Simulation summary

At the DFT (PBEsol) level, interstitial F at the 60° dislocation with Burgers vector b = 1/2⟨110⟩ in Au in #225 (slip vector 1/2⟨110⟩ on (111), line sense along ⟨110⟩, one defect per 8.7 Å of dislocation length) shows a F nearest-neighbour distance at the dislocation core of 2.24 Å, a Loewdin partial charge of the fluorine atom at the dislocation core of -0.62 e, a distance r from the core center, most stable site of 2.9 Å and an excess Voronoi volume of the lowest-energy site, evaluated in the undecorated dislocation core of 2.9 %.